Computed values

Q: What does r2SCAN give for ScZrCoRu (space group P4mm)?
A: The permittivity at 633 nm (ε1) is 8.6 and the permittivity at 633 nm (ε2) is 18.

Q: What does r2SCAN give for Y4S3 (space group #12)?
A: The permittivity at 633 nm (ε1) is -8.1 and the permittivity at 633 nm (ε2) is 14.

Q: What does r2SCAN give for Ga3Pt4ScLa2 (space group #115)?
A: The permittivity at 633 nm (ε1) is -1.3 and the permittivity at 633 nm (ε2) is 13.

Q: What does r2SCAN give for RhLaGeSi2 (space group #107)?
A: The permittivity at 633 nm (ε1) is 0.14 and the permittivity at 633 nm (ε2) is 20.

Q: What does r2SCAN give for ZrAcAsO2 (space group #63)?
A: The permittivity at 633 nm (ε1) is 6.4 and the permittivity at 633 nm (ε2) is 3.8.

Q: What does r2SCAN give for Nb4SnGeC2 (space group P-6m2)?
A: The permittivity at 633 nm (ε1) is 1.6 and the permittivity at 633 nm (ε2) is 19.

Q: What does r2SCAN give for Al4CoSc2Si2 (space group #139)?
A: The permittivity at 633 nm (ε1) is 6.7 and the permittivity at 633 nm (ε2) is 17.

Q: What does r²SCAN+rVV10 give for Ba6Bi2NS (space group Fm-3m)?
A: The permittivity at 633 nm (ε1) is 11 and the permittivity at 633 nm (ε2) is 5.5.

Task: estimate the r2SCAN result for ZnNi3Zr2 (space group #194).
Answer: permittivity at 633 nm (ε1) -5.6 and permittivity at 633 nm (ε2) 31

Q: What does r2SCAN give for SrNi12Si6 (space group R-3m)?
A: The permittivity at 633 nm (ε1) is -2.4 and the permittivity at 633 nm (ε2) is 17.

Q: What does r²SCAN+rVV10 give for BiAg3Ba2Sb4 (space group #115)?
A: The permittivity at 633 nm (ε1) is 7.1 and the permittivity at 633 nm (ε2) is 19.

Task: estimate the r2SCAN result for Cr2IrB2 (space group Immm).
Answer: permittivity at 633 nm (ε1) 8.2 and permittivity at 633 nm (ε2) 24

Q: What does r2SCAN give for CdBeZr (space group #63)?
A: The permittivity at 633 nm (ε1) is 3.3 and the permittivity at 633 nm (ε2) is 36.

Task: estimate the r2SCAN result for Ga2Pd4Ca (space group #136).
Answer: permittivity at 633 nm (ε1) -7.6 and permittivity at 633 nm (ε2) 17

Q: What does r²SCAN+rVV10 give for RuSrGe (space group #129)?
A: The permittivity at 633 nm (ε1) is 3.3 and the permittivity at 633 nm (ε2) is 13.

Q: What does r2SCAN give for GaNbMn2 (space group #123)?
A: The permittivity at 633 nm (ε1) is 7.0 and the permittivity at 633 nm (ε2) is 27.

Task: estimate the r2SCAN result for Ca2Cu4AuGe3 (space group P-4m2).
Answer: permittivity at 633 nm (ε1) -11 and permittivity at 633 nm (ε2) 12

Task: estimate the r2SCAN result for CuAsTe (space group C2/m).
Answer: permittivity at 633 nm (ε1) 3.2 and permittivity at 633 nm (ε2) 14

Q: What does r2SCAN give for VWRuPt (space group Pmmm)?
A: The permittivity at 633 nm (ε1) is -1.1 and the permittivity at 633 nm (ε2) is 39.

Task: estimate the r2SCAN result for Cu2NiTa (space group #59).
Answer: permittivity at 633 nm (ε1) 6.0 and permittivity at 633 nm (ε2) 22

Q: What does r2SCAN give for TiGaCuSe3 (space group #63)?
A: The permittivity at 633 nm (ε1) is 7.0 and the permittivity at 633 nm (ε2) is 14.

Task: estimate the r2SCAN result for Pd3Sc2Ge2 (space group #12).
Answer: permittivity at 633 nm (ε1) 1.9 and permittivity at 633 nm (ε2) 20

Task: estimate the r2SCAN result for Pt7Ca3Si4 (space group #12).
Answer: permittivity at 633 nm (ε1) -0.90 and permittivity at 633 nm (ε2) 16

Task: estimate the r2SCAN result for Ga6ZnHf (space group #123).
Answer: permittivity at 633 nm (ε1) -28 and permittivity at 633 nm (ε2) 43

Q: What does r2SCAN give for ZnPd4CaSb2 (space group #166)?
A: The permittivity at 633 nm (ε1) is -0.10 and the permittivity at 633 nm (ε2) is 18.

Task: estimate the r2SCAN result for HfVW (space group Imma).
Answer: permittivity at 633 nm (ε1) 7.1 and permittivity at 633 nm (ε2) 34

Task: estimate the r2SCAN result for Ga2Au2Cu (space group #36).
Answer: permittivity at 633 nm (ε1) -12 and permittivity at 633 nm (ε2) 23

Task: estimate the r2SCAN result for Cu5Pt5Y2 (space group #47).
Answer: permittivity at 633 nm (ε1) -8.9 and permittivity at 633 nm (ε2) 17

Task: estimate the r2SCAN result for ordered Sn0.2Ge0.8Se (space group #12).
Answer: permittivity at 633 nm (ε1) 19 and permittivity at 633 nm (ε2) 58

Task: estimate the r2SCAN result for Al3Rh2Nb (space group #123).
Answer: permittivity at 633 nm (ε1) -2.2 and permittivity at 633 nm (ε2) 19

Task: estimate the r2SCAN result for Zr5Ga (space group P-62m).
Answer: permittivity at 633 nm (ε1) -5.8 and permittivity at 633 nm (ε2) 31

Q: What does r2SCAN give for YMg5Pt6 (space group P2/m)?
A: The permittivity at 633 nm (ε1) is -10 and the permittivity at 633 nm (ε2) is 19.